Computed values

compound, space group, functional, result
Co4Ni7Ir, "P-1, no. 2", r²SCAN, "electrons per atom (filled shells, Co 3d) 7.7; band centre from the Fermi level (filled shells, Co 3d) -2.98 eV; electrons per atom (filled shells, Ni 3d) 8.8; band centre from the Fermi level (filled shells, Ni 3d) -2.36 eV; electrons per atom (filled shells, Ir 5d) 8.1; band centre from the Fermi level (filled shells, Ir 5d) -3.77 eV"
Sr3Pd6Sn2, "Im-3m, no. 229", r²SCAN, "electrons per atom (filled shells, Pd 4d) 9.5; band centre from the Fermi level (filled shells, Pd 4d) -2.84 eV; electrons per atom (filled shells, Sn 5s) 1.5; band centre from the Fermi level (filled shells, Sn 5s) -7.80 eV; electrons per atom (filled shells, Sn 5p) 3.0; band centre from the Fermi level (filled shells, Sn 5p) -3.09 eV"